DFT results

With r²SCAN+U, we obtain for VAl2F9 (P-3m1) an electron effective mass m* of 25.00 m0.
Calculations on CmZn3As3 (R-3) with r2SCAN meta-GGA yield an electron effective mass m* of 0.47 m0.
With r²SCAN + SOC, we obtain for Pt9FeSc2 (P4/mmm) a MAE per unit volume of -1.32 MJ/m³, a magnetocrystalline anisotropy energy of -1.5 meV per magnetic atom and a μ₀M_spin of 0.33 T.
Calculations on Al2Fe9Ta (P4/mmm) with r2SCAN meta-GGA yield a reflectance at 450 nm of 56 %, a reflectance at 550 nm of 60 %, a reflectance at 633 nm of 62 % and a reflectance at 650 nm of 62 %.
Calculations on magnesium silver antimonide (MgAgSb) (Pnma) with r2SCAN meta-GGA yield an occupation n_4d per Ag atom of 9.9, an occupied Ag 4d band centre relative to EF of -5.53 eV, an occupation n_5s per Sb atom of 1.8, an occupied Sb 5s band centre relative to EF of -9.82 eV, an occupation n_5p per Sb atom of 4.6 and an occupied Sb 5p band centre relative to EF of -3.04 eV.
With r²SCAN+rVV10, we obtain for PbCa3Cl8 (R-3m) an in-plane (ab) hole effective mass of 1.8 m0 and a mh* (∥ c) of 4.0 m0.
With r2SCAN meta-GGA, we obtain for AuIrTi6 (Pm-3) a mean Bader atomic volume of titanium of 12.1 Å^3, a mean Bader atomic volume of iridium of 28.8 Å^3 and a mean Bader atomic volume of gold of 27.2 Å^3.
With r²SCAN shifted to the HSE06 gap, we obtain for LiGaSnO4 (Imma) an a-axis refractive index at 589 nm of 1.86, a RI at 589 nm (along b) of 1.84 and a refractive index along the c axis at 589 nm of 1.86.
Calculations on InTl2P2S7 (C2/m) with r²SCAN+rVV10 yield an average partial charge on thallium by Bader partitioning of 0.69 e, an average partial charge on indium by Bader partitioning of 1.44 e, an average partial charge on phosphorus by Bader partitioning of 1.46 e and an average partial charge on sulfur by Bader partitioning of -0.82 e.
Calculations on barium aluminum borate difluoride (BaAl(BO3)F2) (P-62c) with r2SCAN meta-GGA yield a single-crystal elastic constant C11 of 165 GPa, a single-crystal elastic constant C12 of 78.7 GPa, a single-crystal elastic constant C13 of 41.0 GPa, a single-crystal elastic constant C33 of 97.9 GPa and a single-crystal elastic constant C44 of 42.4 GPa.
Calculations on In6IrBa2 (P-3m1) with r2SCAN meta-GGA (remark: elastically unstable) yield a volumetric mass density of 7.56 g/cm3.
Calculations on Mn2ZrC2 (P-3m1) with r2SCAN meta-GGA yield a mean Bader atomic volume of zirconium of 12.0 Å^3, a mean Bader atomic volume of manganese of 9.7 Å^3 and a mean Bader atomic volume of carbon of 11.5 Å^3.